When baddeleyite (zirconia) (+0.8% equibiaxial strain in (100)) is calculated with PET-MAD-S 1.6 (machine-learned potential), the strain energy per atom is 1.738 meV per atom and the average in-plane normal stress (+ tensile, − compressive) is 2.911 GPa.